We ran r2SCAN+D3(BJ) on F replacing O (site 6 of 8) in orthorhombic HfTi₂GeO₈ (space group Pmm2) (1 of 32 replaced) and found that its substitutional energy is -0.31 eV.